Relaxed structures from a DFT study of Be on Ga's site at the Ga core of the 90° Shockley partial in GaSb (F-43m)

They can include metastable forms and reference structures, such as a clean host or a free molecule. Learned potentials proposed many of the starting structures, and made any amorphous part.

The defect in the dipole's cell (BeGa287Sb288, net moment 1 μB), relaxed in r2SCAN:
576
Lattice="21.2393 -21.3152 0.0118 23.7565 21.3152 -0.032 0 0 17.3492" pbc="T T T"
Sb 22.121 -18.209 0.031
Ga 24.593 -17.309 0.03
Sb 24.483 -14.654 0.017
Sb 16.97 -14.646 0.023
Ga 19.477 -13.754 0.023
Ga 26.945 -13.72 0.009
Sb 11.882 -11.106 0.028
Sb 19.441 -11.09 0.013
Sb 26.91 -11.082 -0.001
Ga 21.949 -10.207 0.007
Sb 21.982 -7.547 0.001
Ga 16.983 -6.651 -0.001
Ga 24.489 -6.654 -0.005
Ga 31.897 -6.728 0.004
Ga 9.32 -6.617 0.025
Sb 31.928 -4.092 -0.007
Sb 39.189 -4.071 -0.003
Sb 9.242 -3.944 0.032
Ga 4.155 -3.105 0.032
Sb 41.348 -0.467 -0.004
Ga 38.834 0.393 -0.001
Be 15.637 0.721 0.015
Sb 38.344 3.044 0.017
Sb 8.262 3.116 0.002
Ga 25.379 4.012 -0.014
Ga 40.834 4.007 0.008
Sb 33.098 6.595 0.019
Sb 18.047 6.669 -0.013
Sb 25.5 6.669 -0.009
Ga 28.026 7.548 -0.003
Ga 35.631 7.51 0.005
Ga 20.537 7.554 -0.015
Sb 20.565 10.204 -0.007
Sb 28.068 10.213 -0.002
Ga 15.611 11.057 0.012
Ga 23.055 11.105 -0.011
Ga 30.587 11.099 0.014
Sb 23.022 13.761 -0.009
Sb 30.568 13.773 0.003
Ga 18.044 14.604 -0.011
Ga 25.516 14.654 -0.008
Sb 25.416 17.312 -0.009
Ga 20.393 18.189 -0.005
Ga 34.409 -3.272 0.137
Sb 3.797 -0.447 0.128
Ga 1.248 0.449 0.056
Ga 8.723 0.457 0.123
Ga 33.079 3.9 0.056
Sb 15.58 13.69 0.052
Sb 34.877 -0.711 0.545
Ga 11.982 0.724 1.845
Sb 13.229 -3.888 2.032
Sb 30.624 -11.082 2.141
Ga 13.168 -6.577 2.11
Ga 15.837 -3.033 2.115
Sb 37.511 -0.567 2.07
Sb 31.078 -0.5 2.11
Sb 16.211 -0.384 2.07
Sb 23.725 -0.445 2.138
Ga 18.776 0.439 2.142
Ga 26.278 0.46 2.086
Sb 19.118 3.091 2.139
Sb 26.634 3.106 2.141
Sb 11.802 3.316 2.094
Ga 21.625 3.998 2.147
Ga 7.027 4.065 2.147
Ga 14.325 4.076 2.119
Sb 14.343 6.707 2.144
Ga 9.405 7.611 2.102
Sb 18.385 -18.201 2.196
Ga 20.871 -17.298 2.198
Sb 20.75 -14.644 2.187
Sb 28.185 -14.614 2.162
Ga 15.655 -13.804 2.192
Ga 23.24 -13.756 2.183
Sb 15.65 -11.113 2.179
Sb 23.198 -11.101 2.173
Ga 33.128 -10.279 2.152
Ga 10.622 -10.178 2.2
Ga 18.173 -10.213 2.184
Ga 25.685 -10.202 2.171
Sb 33.117 -7.657 2.153
Sb 25.71 -7.551 2.163
Sb 10.631 -7.479 2.191
Sb 18.212 -7.538 2.183
Ga 20.74 -6.659 2.172
Ga 28.202 -6.67 2.153
Sb 5.466 -3.966 2.207
Sb 20.864 -3.996 2.172
Sb 28.297 -4.016 2.152
Ga 30.793 -3.158 2.167
Ga 37.999 -3.162 2.172
Ga 23.391 -3.094 2.157
Ga 7.975 -3.019 2.238
Ga 42.528 0.461 2.164
Sb 4.598 3.102 2.188
Ga 36.95 3.836 2.185
Ga 29.21 3.962 2.15
Sb 29.295 6.637 2.157
Sb 36.886 6.552 2.168
Sb 21.753 6.654 2.154
Ga 16.834 7.55 2.158
Ga 31.843 7.495 2.201
Ga 24.256 7.561 2.156
Sb 16.846 10.185 2.175
Sb 24.302 10.221 2.16
Sb 31.867 10.192 2.18
Ga 19.323 11.088 2.161
Ga 26.809 11.115 2.163
Sb 19.286 13.736 2.162
Sb 26.791 13.779 2.164
Ga 21.762 14.636 2.16
Ga 29.301 14.682 2.173
Sb 21.655 17.286 2.155
Ga 24.124 18.192 2.157
Sb 23.793 20.851 2.174
Ga 35.587 -6.784 2.254
Sb 35.571 -4.159 2.319
Ga 5.117 0.464 2.272
Sb 34.297 2.986 2.267
Sb 7.727 -0.348 2.441
Ga 33.546 0.412 2.518
Sb 12.652 -0.451 4.106
Ga 29.872 0.438 4.242
Ga 38.791 0.441 4.208
Ga 26.953 -13.76 4.347
Sb 19.448 -11.099 4.345
Sb 26.905 -11.116 4.336
Ga 14.393 -10.171 4.339
Ga 21.954 -10.214 4.341
Ga 29.384 -10.24 4.317
Sb 21.988 -7.556 4.333
Sb 29.381 -7.611 4.321
Sb 14.41 -7.476 4.315
Ga 31.883 -6.839 4.319
Ga 24.489 -6.656 4.33
Ga 16.951 -6.601 4.339
Sb 31.89 -4.225 4.311
Sb 39.218 -4.05 4.341
Sb 24.606 -4.001 4.321
Sb 17.033 -3.923 4.336
Ga 12.034 -3.069 4.255
Ga 19.609 -3.084 4.328
Ga 27.11 -3.106 4.317
Sb 27.38 -0.454 4.296
Sb 41.336 -0.464 4.321
Ga 1.265 0.457 4.346
Ga 15.166 0.475 4.334
Ga 22.489 0.457 4.316
Sb 15.437 3.124 4.301
Sb 22.85 3.104 4.312
Sb 30.437 3.056 4.345
Sb 38.339 3.08 4.345
Ga 17.937 3.993 4.314
Ga 25.384 4.004 4.307
Ga 40.844 4.004 4.326
Ga 10.614 4.191 4.324
Sb 18.032 6.644 4.327
Sb 25.508 6.668 4.317
Sb 10.638 6.799 4.277
Ga 20.523 7.54 4.322
Ga 35.631 7.497 4.34
Ga 13.136 7.592 4.317
Ga 28.035 7.556 4.319
Sb 13.127 10.217 4.324
Sb 20.558 10.191 4.324
Sb 28.083 10.229 4.326
Ga 23.046 11.096 4.329
Ga 30.607 11.131 4.338
Sb 23.013 13.751 4.33
Sb 30.612 13.82 4.336
Ga 18.056 14.62 4.337
Ga 25.504 14.642 4.33
Sb 25.392 17.298 4.328
Ga 20.425 18.197 4.327
Sb 22.127 -18.206 4.366
Ga 24.599 -17.304 4.369
Sb 16.977 -14.652 4.354
Sb 24.479 -14.655 4.353
Ga 19.483 -13.76 4.354
Sb 11.881 -11.116 4.362
Ga 9.379 -6.528 4.37
Sb 9.382 -3.818 4.38
Ga 4.121 -3.116 4.363
Sb 3.781 -0.455 4.369
Sb 19.921 -0.434 4.357
Sb 8.184 3.235 4.36
Ga 33.067 3.877 4.442
Sb 33.094 6.579 4.398
Ga 15.622 11.048 4.351
Sb 15.605 13.674 4.382
Ga 34.309 -3.289 4.49
Ga 8.795 0.676 4.744
Sb 33.85 -0.693 4.982
Ga 11.036 0.675 5.835
Sb 31.195 -0.657 6.244
Sb 37.729 -0.486 6.427
Sb 11.813 3.167 6.408
Sb 18.371 -18.206 6.534
Ga 20.861 -17.308 6.536
Sb 20.743 -14.651 6.527
Sb 28.181 -14.604 6.534
Ga 23.235 -13.765 6.524
Ga 15.705 -13.749 6.52
Sb 15.675 -11.077 6.504
Sb 23.191 -11.109 6.513
Sb 30.626 -11.074 6.491
Ga 10.621 -10.182 6.53
Ga 18.193 -10.194 6.507
Ga 25.679 -10.214 6.503
Ga 33.123 -10.248 6.505
Sb 25.7 -7.565 6.499
Sb 33.117 -7.621 6.512
Sb 10.63 -7.485 6.535
Sb 18.224 -7.528 6.492
Ga 20.749 -6.655 6.496
Ga 28.192 -6.697 6.491
Ga 13.165 -6.575 6.508
Sb 28.264 -4.056 6.488
Sb 5.424 -4.009 6.525
Sb 20.87 -3.997 6.481
Sb 13.214 -3.883 6.508
Ga 30.756 -3.252 6.458
Ga 37.979 -3.151 6.499
Ga 7.913 -3.055 6.536
Ga 23.396 -3.097 6.485
Ga 15.806 -3.013 6.537
Sb 23.715 -0.447 6.475
Ga 18.667 0.452 6.548
Ga 26.229 0.479 6.468
Ga 42.57 0.461 6.474
Sb 4.582 3.114 6.535
Sb 19.122 3.092 6.491
Sb 26.609 3.12 6.486
Ga 14.296 4.034 6.483
Ga 21.634 3.992 6.482
Ga 29.167 4 6.48
Ga 37.051 3.985 6.528
Sb 14.33 6.673 6.48
Sb 21.753 6.652 6.49
Sb 29.277 6.665 6.497
Sb 36.952 6.653 6.511
Ga 16.82 7.537 6.499
Ga 24.258 7.548 6.488
Ga 31.819 7.532 6.532
Ga 9.41 7.613 6.468
Sb 16.844 10.177 6.517
Sb 24.298 10.207 6.495
Sb 31.857 10.215 6.515
Ga 19.327 11.072 6.494
Ga 26.805 11.093 6.497
Sb 19.299 13.717 6.491
Sb 26.774 13.755 6.498
Ga 21.769 14.643 6.501
Ga 29.278 14.646 6.5
Sb 21.669 17.297 6.499
Ga 24.14 18.204 6.504
Sb 23.862 20.869 6.51
Ga 35.604 -6.788 6.559
Sb 35.58 -4.159 6.612
Sb 7.331 -0.437 6.647
Ga 4.853 0.453 6.589
Sb 34.529 3.051 6.614
Ga 7.02 4.076 6.554
Sb 16.06 -0.349 6.689
Ga 35.283 0.478 6.876
Sb 11.042 -0.421 8.292
Ga 30.12 0.445 8.505
Ga 27.118 -3.091 8.649
Ga 11.706 -3.018 8.576
Sb 20.007 -0.46 8.639
Sb 27.531 -0.451 8.566
Ga 38.915 0.426 8.579
Ga 22.52 0.461 8.634
Sb 30.47 3.087 8.62
Ga 10.674 4.106 8.592
Sb 10.643 6.731 8.618
Ga 13.128 7.572 8.646
Sb 13.126 10.195 8.649
Sb 22.12 -18.208 8.711
Ga 24.588 -17.304 8.71
Sb 16.974 -14.642 8.697
Sb 24.485 -14.648 8.695
Ga 19.482 -13.751 8.695
Ga 26.948 -13.711 8.69
Sb 11.88 -11.102 8.704
Sb 19.443 -11.088 8.683
Sb 26.919 -11.07 8.677
Ga 14.404 -10.202 8.677
Ga 21.951 -10.206 8.679
Ga 29.405 -10.185 8.657
Sb 14.445 -7.523 8.652
Sb 21.983 -7.546 8.67
Sb 29.427 -7.546 8.663
Ga 24.489 -6.652 8.666
Ga 31.925 -6.698 8.675
Ga 9.3 -6.631 8.703
Ga 16.981 -6.648 8.668
Sb 39.213 -4.091 8.65
Sb 9.209 -3.966 8.712
Sb 17.102 -3.986 8.653
Sb 24.608 -3.992 8.656
Sb 31.973 -4.048 8.668
Ga 4.15 -3.108 8.714
Ga 19.653 -3.108 8.657
Sb 41.41 -0.462 8.655
Sb 8.263 3.112 8.682
Sb 22.852 3.107 8.655
Sb 38.354 3.057 8.689
Sb 15.522 3.24 8.67
Ga 33.079 3.901 8.721
Ga 25.379 4.012 8.657
Ga 40.849 4.013 8.68
Ga 18.001 4.065 8.66
Sb 33.097 6.597 8.689
Sb 18.068 6.695 8.667
Sb 25.498 6.669 8.664
Ga 28.023 7.544 8.671
Ga 35.628 7.517 8.674
Ga 20.553 7.574 8.661
Sb 20.574 10.219 8.669
Sb 28.062 10.208 8.673
Ga 15.613 11.056 8.686
Ga 23.063 11.11 8.666
Ga 30.58 11.09 8.687
Sb 15.588 13.689 8.722
Sb 23.026 13.763 8.67
Sb 30.553 13.761 8.678
Ga 18.059 14.586 8.655
Ga 25.518 14.653 8.671
Sb 25.414 17.309 8.673
Ga 20.412 18.187 8.666
Ga 34.476 -3.258 8.828
Sb 3.796 -0.451 8.817
Ga 8.573 0.433 8.8
Ga 1.264 0.453 8.754
Ga 14.939 0.683 8.98
Sb 35.001 -0.678 9.31
Ga 12.67 0.677 10.039
Sb 37.615 -0.651 10.613
Sb 13.232 -3.86 10.693
Ga 26.286 0.463 10.747
Sb 11.882 3.167 10.716
Sb 28.187 -14.618 10.839
Sb 23.198 -11.097 10.847
Sb 30.623 -11.082 10.816
Ga 33.126 -10.28 10.828
Ga 25.685 -10.196 10.846
Sb 33.115 -7.657 10.828
Sb 25.712 -7.545 10.836
Ga 20.741 -6.663 10.84
Ga 28.204 -6.659 10.827
Ga 13.174 -6.552 10.78
Sb 20.868 -4.001 10.835
Sb 28.299 -4.005 10.821
Ga 38.008 -3.264 10.839
Ga 30.798 -3.15 10.838
Ga 23.394 -3.094 10.823
Ga 15.862 -3.046 10.803
Sb 31.086 -0.492 10.76
Sb 23.741 -0.445 10.792
Ga 18.913 0.452 10.839
Sb 19.153 3.107 10.829
Sb 26.635 3.109 10.813
Ga 36.934 3.85 10.845
Ga 21.649 4.008 10.829
Ga 29.21 3.962 10.823
Ga 7.023 4.058 10.815
Ga 14.292 4.162 10.8
Sb 29.296 6.638 10.83
Sb 36.883 6.562 10.837
Sb 21.763 6.664 10.831
Sb 14.357 6.767 10.833
Ga 9.407 7.61 10.774
Ga 16.852 7.571 10.837
Ga 24.264 7.564 10.834
Sb 24.305 10.222 10.838
Ga 19.333 11.099 10.839
Ga 26.811 11.114 10.84
Sb 19.291 13.743 10.842
Sb 26.789 13.776 10.844
Ga 21.767 14.641 10.839
Sb 21.656 17.292 10.837
Ga 24.126 18.196 10.84
Sb 18.388 -18.197 10.874
Ga 20.874 -17.294 10.878
Sb 20.749 -14.641 10.863
Ga 15.655 -13.802 10.865
Ga 23.24 -13.753 10.859
Sb 15.65 -11.112 10.855
Ga 10.623 -10.168 10.875
Ga 18.174 -10.214 10.854
Sb 10.637 -7.47 10.864
Sb 18.213 -7.541 10.851
Ga 35.592 -6.813 10.931
Sb 5.459 -3.975 10.888
Ga 7.964 -3.03 10.926
Sb 16.423 -0.431 10.861
Ga 42.524 0.467 10.851
Sb 34.283 3.003 10.945
Sb 4.592 3.101 10.866
Ga 31.842 7.501 10.871
Sb 16.858 10.201 10.85
Sb 31.868 10.197 10.852
Ga 29.297 14.676 10.852
Sb 23.796 20.855 10.871
Sb 35.565 -4.187 11.017
Ga 5.088 0.46 10.969
Sb 7.671 -0.368 11.136
Ga 33.546 0.43 11.21
Sb 12.712 -0.374 12.567
Ga 12.086 -2.969 12.918
Ga 29.882 0.433 12.912
Ga 38.645 0.438 12.923
Sb 15.451 3.111 12.934
Ga 10.661 4.137 12.896
Sb 10.651 6.759 12.923
Sb 22.128 -18.206 13.046
Ga 24.6 -17.304 13.044
Sb 16.967 -14.657 13.029
Sb 24.478 -14.655 13.029
Ga 19.476 -13.764 13.028
Ga 26.952 -13.762 13.019
Sb 11.882 -11.112 13.035
Sb 19.444 -11.102 13.019
Sb 26.903 -11.117 13.01
Ga 14.393 -10.163 13.012
Ga 21.951 -10.215 13.015
Ga 29.381 -10.239 12.99
Sb 21.985 -7.556 13.007
Sb 29.376 -7.61 12.994
Sb 14.414 -7.467 12.985
Ga 31.879 -6.844 12.995
Ga 24.486 -6.654 13.002
Ga 16.962 -6.617 13.016
Ga 9.393 -6.507 13.042
Sb 31.878 -4.23 12.984
Sb 39.207 -4.061 13.044
Sb 24.604 -3.998 12.991
Sb 17.059 -3.947 13.013
Sb 9.425 -3.794 13.046
Ga 4.124 -3.116 13.046
Ga 19.633 -3.095 13.002
Ga 27.108 -3.1 12.986
Sb 20.042 -0.453 13.029
Sb 41.229 -0.465 12.952
Sb 27.382 -0.448 12.964
Ga 15.206 0.444 13.019
Ga 22.572 0.458 12.998
Sb 22.869 3.11 12.994
Sb 30.434 3.056 13.02
Sb 38.315 3.088 13.004
Sb 8.208 3.227 13.016
Ga 17.937 3.993 12.993
Ga 25.397 4.009 12.988
Ga 40.837 3.997 12.999
Sb 18.04 6.646 13.002
Sb 25.517 6.673 12.995
Ga 20.528 7.544 12.999
Ga 35.629 7.501 13.016
Ga 13.131 7.602 13.002
Ga 28.042 7.56 12.996
Sb 13.121 10.223 13.007
Sb 20.561 10.195 13.004
Sb 28.09 10.233 13.002
Ga 15.621 11.039 13.027
Ga 23.049 11.099 13.007
Ga 30.614 11.139 13.014
Sb 23.013 13.754 13.01
Sb 30.626 13.829 13.01
Ga 18.052 14.608 13.02
Ga 25.505 14.644 13.009
Sb 25.393 17.3 13.01
Ga 20.405 18.199 13.001
Sb 3.786 -0.454 13.082
Ga 1.262 0.456 13.05
Ga 33.056 3.897 13.121
Sb 33.09 6.592 13.07
Sb 15.603 13.662 13.066
Ga 34.294 -3.291 13.176
Ga 8.791 0.661 13.397
Sb 33.796 -0.696 13.644
Ga 11.107 0.742 14.331
Sb 31.169 -0.675 14.931
Sb 11.825 3.204 15.049
Ga 30.737 -3.272 15.134
Ga 42.472 0.449 15.144
Ga 14.322 4.011 15.119
Ga 9.418 7.594 15.11
Sb 18.357 -18.208 15.208
Ga 20.853 -17.312 15.21
Sb 20.735 -14.654 15.202
Sb 28.186 -14.608 15.203
Ga 23.229 -13.768 15.198
Ga 15.701 -13.749 15.197
Sb 15.673 -11.076 15.177
Sb 23.185 -11.111 15.188
Sb 30.626 -11.09 15.155
Ga 33.118 -10.251 15.186
Ga 10.627 -10.175 15.205
Ga 18.193 -10.199 15.186
Ga 25.673 -10.217 15.176
Sb 25.692 -7.568 15.172
Sb 33.106 -7.628 15.192
Sb 10.644 -7.474 15.205
Sb 18.228 -7.536 15.173
Ga 35.593 -6.798 15.236
Ga 20.752 -6.658 15.174
Ga 28.184 -6.703 15.165
Ga 13.176 -6.55 15.175
Sb 28.245 -4.061 15.161
Sb 5.444 -4.002 15.2
Sb 20.878 -4 15.164
Sb 13.239 -3.853 15.169
Ga 37.946 -3.151 15.193
Ga 7.944 -3.062 15.197
Ga 23.404 -3.097 15.164
Ga 15.846 -3.021 15.209
Sb 37.642 -0.49 15.16
Sb 23.744 -0.449 15.176
Ga 18.773 0.44 15.177
Ga 26.254 0.478 15.157
Sb 4.598 3.115 15.205
Sb 19.126 3.091 15.167
Sb 26.616 3.121 15.167
Ga 21.635 3.996 15.161
Ga 29.172 4.001 15.16
Ga 37.038 3.979 15.212
Ga 7.037 4.074 15.204
Sb 36.949 6.649 15.184
Sb 14.337 6.656 15.15
Sb 21.758 6.654 15.165
Sb 29.282 6.666 15.174
Ga 16.82 7.537 15.169
Ga 31.822 7.539 15.212
Ga 24.263 7.551 15.165
Sb 16.843 10.175 15.194
Sb 24.303 10.21 15.171
Sb 31.863 10.222 15.191
Ga 19.324 11.073 15.173
Ga 26.81 11.097 15.172
Sb 19.292 13.72 15.179
Sb 26.782 13.76 15.173
Ga 21.76 14.648 15.175
Ga 29.289 14.652 15.174
Sb 21.655 17.305 15.176
Ga 24.127 18.206 15.177
Sb 23.795 20.867 15.174
Sb 35.554 -4.174 15.294
Sb 16.2 -0.372 15.306
Ga 4.911 0.46 15.283
Sb 34.511 3.066 15.283
Sb 7.412 -0.437 15.356
Ga 35.171 0.48 15.55
Sb 11.303 -0.365 16.916
Ga 30.128 0.444 17.202
Ga 10.65 4.135 17.219
Ga 29.397 -10.211 17.324
Sb 29.407 -7.574 17.335
Sb 14.444 -7.519 17.322
Sb 17.108 -3.99 17.338
Sb 24.607 -3.994 17.339
Ga 19.658 -3.105 17.338
Ga 27.118 -3.095 17.332
Ga 11.756 -3.012 17.268
Sb 20.002 -0.458 17.335
Sb 27.541 -0.455 17.26
Ga 22.518 0.459 17.327
Sb 15.468 3.101 17.311
Sb 22.851 3.105 17.333
Sb 30.472 3.087 17.3
Ga 17.937 4.033 17.325
Sb 10.642 6.752 17.283
Ga 13.137 7.562 17.311
Sb 13.128 10.187 17.325
Ga 14.404 -10.2 17.351
